Calculated properties

With RPBE, we obtain for the C11b MoSi2 (112)[1-10] symmetric tilt GB with Mg on Si sites (GB solute coverage = 1.22 atoms nm⁻²) (remark: not checked against measurements) a segregation energy at the most favorable site relative to the corresponding bulk MoSi2 site, negative if segregating of -0.54 eV.